Simulation summary

| Compound | Symmetry | Case | Method | Remark | Result |
|---|---|---|---|---|---|
| tetragonal HfO2 | - | at 3 gigapascals | PET-OMat-S+D3(BJ) (machine-learned potential) | - | lowest Γ-point phonon frequency excluding acoustic modes (imaginary reported as negative) 98.27 1/cm |
| rhodochrosite (MnCO3) | R-3c | +3% shear strain between [0001] and [11-20] | PBE | not the ground state | net magnetization 1.00 μB per atom |
| Bi2InSbTe6 | - | nanosheet, in-plane strain: +2%, biaxial | PBE | - | mean distance to the closest neighbouring atom 3.035 Å; out-of-plane distance between the outermost atoms 7.293 Å; minimum first-shell distance around Bi 3.049 Å; longest Bi–X distance (X = first-shell neighbor) 3.312 Å |
| ZrSnO4 | Cmmm, #65 | -2% equibiaxial strain in (010) | GW (G₀W₀@LDA) | - | calculated direct band gap 4.283 eV |
| Nb2CN | P-3m1 | +1% biaxial strain in the (0001) plane | PBEsol | - | lowest Γ-point phonon frequency excluding acoustic modes (imaginary reported as negative) 168.7 1/cm |
| SnSiO4 | Pc, #7 | biaxially strained by +2% in the (001) plane, cell otherwise fixed | r2SCAN | - | calculated band-gap energy 3.08 eV |
| Ca2TiSnO6 | I4/m, #87 | - | PBE | doubtful | harmonic average of the effective mass of holes over crystal directions 2.181 m_0 |
| AlPN2 | P-6m2, #187 | - | PBE+D3(BJ) | - | crystallographic density Dx 2.928 g cm⁻³; mean distance to the closest neighbouring atom 1.814 Å; lattice parameter a 3.141 Å; lattice constant c 5.706 Å; average of the 3 shortest interatomic distances from the P site 1.814 Å |
| Ba2FeNbO6 | P4/mmm | +0.8% biaxial strain in the (110) plane | AM05 | - | net magnetization 0.40 μB per atom |
| Mo4As3P | C2, #5 | biaxially strained by +1% in the (100) plane, cell otherwise fixed | PET-OMat-S (machine-learned potential) | - | strain energy 4.186 meV/atom; mean in-plane normal stress in the tension-positive convention 4.115 GPa |
| HfSnS2Se2 | - | nanosheet | HSE06 | - | calculated band-gap energy 0.46 eV |
| B2Te5 | I4/m, #87 | - | PET-MAD-S 1.6 (machine-learned potential) | - | C44 18.91 GPa; ν_VRH 0.177; aggregate compressional wave velocity VP 3.109 km s⁻¹; polycrystalline transverse sound velocity 1.948 km s⁻¹; Debye temperature (elastic) 212.3 K |